Computed values

- clean TiN(100), surface Ti atom (bonded to 5 N, and to C of the adsorbate; 0.1 Å above the adsorbate-free surface's top heavy atom) beside intact adsorbed butanal, coverage 0.86 per nm²: r2SCAN+rVV10 shortest Ti–N bond length 2.11 Å, max. Ti-N bond distance 2.18 Å, Ti–C bond length to the adsorbate 2.26 Å